| Formula | Space group | Theory | Hole effective mass at 3° from [110] [m_e] | Effective hole mass mh parallel to [1−10] [m_e] |
|---|---|---|---|---|
| C6H9ClN4O5 | P-1, No. 2 | r²SCAN+rVV10 | 1.6 | 2.7 |